Calculated properties

| Crystal | Symmetry | Case | Theory | Remark | Result |
|---|---|---|---|---|---|
| α-Al2O3 | R-3c | Re on Al's site, charge +4, atom: Al with 6 O at 1.76 to 2.20 Å, 2.9 Å from the defect | PBEsol ΔSCF on r²SCAN geometries | such values missed their lab check, which had only other elements; less sure, as charge may have moved towards the hole | Al 2p core-electron binding energy shift (ΔCEBE) relative to the pristine lattice 1.99 eV |
| α-cristobalite SiO2(101) slab with 4.9 single Si–OH groups per square nanometer of surface | - | reaction La-O-H* + Ti(OMe)4 → La-O-Ti(OMe)3* + MeOH (next cycle's ligand exchange; following O-H* + LaCp3 → O-La(C5H5)2* + CpH and then O-La(C5H5)2* + H2O → O-La(C5H5)(OH)* + CpH and then O-La(C5H5)(OH)* + H2O → O-La(OH)2* + CpH; the grafted La is bonded to two O and two OH of the surface), computational cell spanning 1.63 nm^2 | r²SCAN+rVV10 | the starting surface has a lower form | E_HOMO − E_vac of the slab before the reaction step -7.07 eV; slab LUMO energy relative to vacuum before the reaction step -1.37 eV; μz(TS) − μz(initial surface) per cell with z pointing out of the surface 0.28 e Å |
| reaction Sc(Me-amd)2* → Sc(Me-amd)* + Me-amd* on Sc/Si-terminated ScSi(010) (axes c < a < b) | - | Me-amd: N,N'-dimethylacetamidinate | r²SCAN+rVV10//rev-vdW-DF2 | the same calculation in rev-vdW-DF2 missed its lab check; the saddle has no imaginary mode on a rigid slab; the barrier may be too low, as DFT didn't follow the whole path; the saddle is mainly another motion than the bond's breaking | ETS − EIS, with the adsorbed reactant as initial state 2.84 eV |
| interstitial C impurity in the subsurface of Rh(211) (stepped) | - | 1.4 C nm⁻², minimum-energy subsurface site no deeper than 2.15 Å | rev-vdW-DF2 | - | maximum atomic displacement d_max in the host 0.25 Å; elastic strain energy stored in the host lattice 0.64 eV |
| interface between SiO2 and Si(001) | - | Si dangling bond (backed by three Si, a centre of the Pb family) near the interface, 0.9 Å into the Si from interface 1, total charge 0, reaction: Si-H + H2O → Si-OH + H2 | r²SCAN+rVV10 + transition-state theory with a kT/h prefactor | one path at one site in one model; the reactants have a lower arrangement; not checked against measurements | log10(kf/s⁻¹) with zero-point energy correction at 125 °C -1.5; log10(kf/s⁻¹) with zero-point energy correction at 400 °C 4.6 |
| 4H-SiC | - | pair made of a substitutional P impurity at the Si site and the F interstitial, 4H polytype, charge +1, spin 1/2, on the quasi-cubic site of Si, about C1 symmetry, nucleus: P with 4 C at 1.77 to 1.84 Å, part of the defect, 1.77 Å from the atom with the most spin | r²SCAN on HSE06 geometries | this charge is never the stable one | spin density integrated over the atom's Voronoi cell 0.008 electrons |
| InP | - | pair made of a substitutional Si impurity at the In site and the H interstitial, charge 0, C3v symmetry, local vibrational mode: the highest of 7, mainly a stretch of Si-H | RPBE at r²SCAN's lattice | - | vibrational wavenumber in the harmonic approximation using a cell with 64 sites and a single k point 1835 cm-1 |
| hydroxylated monoclinic ZrO2(-111), with 4.5 bridging OH per nm² | - | N atom (in C10H31N5Ta; bonded to 2 C and Ta; one of 4 alike) of reacted Ta(NMe2)5 (turned into C10H31N5Ta (with H from the slab, on O)), coverage 0.75 per nm² | r²SCAN on r²SCAN+rVV10 geometries | other products may be lower | Q_Bader of N (ground state) -1.25 e; final-state partial charge on N from Bader analysis, including the charge of the core hole -1.20 e; increase in the adsorbate's Bader electron population with the core hole (an overestimate of the charge transfer) 0.10; max–min spread in initial-state N 1s chemical shifts among like atoms 0.24 eV |
| the reaction Si3H8* → SiH3SiHSiH3* + H* on Si-terminated tetragonal MoSi2(112) precovered with 8.1 Cl per nm² | - | 1.24 nm² cell | harmonic transition-state theory on RPBE//rev-vdW-DF2 | the surface itself rearranges; the layer has a lower arrangement that the search missed; the layer rearranges into a higher form than its reference, and a lower one may exist; may include a further rebuilding of the surface; the reactant is unbound in this method, so this means little | log10 of the forward rate coefficient in s⁻¹ at 200 °C -14.6; log10 of the forward rate coefficient in s⁻¹ at 300 °C -10.0; log10 of the forward rate coefficient in s⁻¹ at 400 °C -6.7 |
| aqueous oxidation of the Ge-Ge bond of GeH2-Ge on an edge of a ten-atom cage cut from germanium and capped with H, as on a (100) face (a cluster model of germanium) by H2O2 | - | single-step oxidation in 1 M etchant, 3 extra water molecules treated explicitly | PBE0-D3(BJ)/SMD//B3LYP-D4 | this method missed its lab check; the change with temperature is unreliable; B3LYP-D4 and ωB97M-V disagree, so the saddle may be misplaced; ωB97M-V's barriers for Ge and SiGe are far above those from measured etch rates | log₁₀(k_TST/s⁻¹) per bond (80 °C, [etchant] = 1 M) -10.6 |
| splitting of a free WF4(NH2) molecule into neutral WF3(NH2) and F fragments | - | - | CCSD(T)//ωB97X-D3(BJ) | not checked against measurements | BDE at 0 K 5.18 eV |
| amorphous oxide with a metal composition of In:Ga:Zn = 3:1:1 | - | O atom (bonded to 2 In and 2 Zn; to 2 In and 1 Zn without the defect; 2.55 Å from the defect) at an O vacancy with one H 3.9 Å away (charge +1; as H on metal; the missing O was bonded to 1 In and 3 Zn; the metals nearest to the vacant site are Zn at 2.0 Å, Zn at 2.1 Å, Zn at 2.4 Å, In at 2.5 Å and In at 3.0 Å) | r2SCAN | such values missed their lab check; a learned potential made the glass; the sign means little, as η is near 1 | C_Q(¹⁷O) 4.02 MHz; asymmetry parameter η of the electric field gradient tensor 0.91 |
| cubic Sc2O3 | Ia-3 | N on O's site, net spin 0 μB at charge +1 and 1 μB at charge 0 | HISS | a lower electronic state was found; one vibration describes it poorly; such values missed their lab check | electron–phonon coupling strength (Huang–Rhys factor) in charge state +1, from the geometry of charge state 0 30; accepting-mode phonon energy ħΩ for charge state +1, along the +1/0 configuration coordinate 84 meV; electron–phonon coupling strength (Huang–Rhys factor) in charge state 0, from the geometry of charge state +1 86; accepting-mode phonon energy ħΩ for charge state 0, along the +1/0 configuration coordinate 49 meV |
| aqueous F⁻-assisted H2O2 oxidation of the Si-H bond of SiH(GeH3)2-H, a cluster model for SiGe | - | 1 mol dm⁻³ preassociated etchant, 3 further water molecules treated explicitly, oxidation in more than one elementary step | LC-ωPBE-D3(BJ)/SMD//B3LYP-D4 | this method missed its lab check; the change with temperature is unreliable | decadic logarithm of the Eyring–Polanyi rate per bond in s⁻¹ at 80 °C with the pre-formed etchant complex at 1 mol dm⁻³ -11.4 |
| hydroxylated (110) face of rutile SnO2 with 4.7 terminal OH and 4.7 bridging OH per nm² | - | reaction O-InCl2* + H2O → O-InCl(OH)* + HCl (co-reactant's ligand exchange; following O-H* + InCl3 → O-InCl2* + HCl; the grafted In is bonded to one O and one OH of the surface), 1.29 nm² simulation cell | r²SCAN+rVV10 | not checked against measurements; sensitive to the slab's thickness | E_ads before reaction (negative = bound) -1.01 eV; E_rxn at the most stable site found (separated products vs. separated reactants) 0.50 eV; E_rxn with the gaseous product still adsorbed, relative to the separated reactants 0.13 eV |
| reaction cyclo[C(CHC)CCHCHCH]* → cyclo[C(CH)CCHCHCH]* + C* on Al-terminated Ni2Al3(10-11) | - | - | r²SCAN+rVV10//rev-vdW-DF2 | the same calculation in rev-vdW-DF2 missed its lab check | ETS − EIS, with the adsorbed reactant as initial state 1.19 eV |